DFT results

Within DFT (r2SCAN), the (331) surface of Zr2TaGa (Fm-3m) is found to have a surface energy of 1.80 J/m2.

The (02-21) surface of Ti2MnCo3 (R-3m) was studied in DFT (r2SCAN), where its surface energy equals 2.45 J/m2.

OI-titanium dioxide (Pbca, #61) was studied in DFT (r2SCAN), where its bulk modulus equals 248 GPa. As measured, TiO2 (rutile, P42/mnm) has a bulk modulus of 213.6 GPa (single crystal, 298 K, isothermal, ultrasonic).

The (0001) surface of 2H-LiNbS2 (P63/mmc) (against: TiO2) was studied in band alignment (HSE06, as a correction to r2SCAN+rVV10), where its barrier for electrons from rutile TiO2 by HSE06 at the most stable face equals 4.29 eV, its barrier for holes from rutile TiO2 by HSE06 equals -6.53 eV and its limiting barrier from rutile TiO2 by HSE06 equals -6.53 eV.